1. hexagonal TaSiC2 (P6_3mc): DFT (PBEsol) a-axis length 3.188 angstrom, length of lattice vector c 11.04 angstrom, theoretical density 7.967 g/cm^3, avg. NN distance rNN 1.954 angstrom
2. trigonal Zr2NbN3 (P-3m1), (0001) plane strained biaxially by +1%: DFT (PBEsol) a-axis length 3.215 angstrom, length of lattice vector c 7.681 angstrom, theoretical density 7.665 g/cm^3, avg. NN distance rNN 2.246 angstrom, shortest Nb nearest-neighbour distance 2.226 angstrom, maximum distance from Nb to its first-shell neighbors 2.226 angstrom